DFT results

compound	method	remark	result
glassy GeS (atomic ratio Ge:S = 50:50)	r2SCAN with HSE06's shift	a learned potential made the glass	refractive index at 1550 nm 3.261
glassy zinc tin aluminum oxide (Sn/(Zn+Sn+Al) = 0.32, Al/(Zn+Sn+Al) = 0.08)	r2SCAN	a learned potential made the glass	static dielectric constant 12.2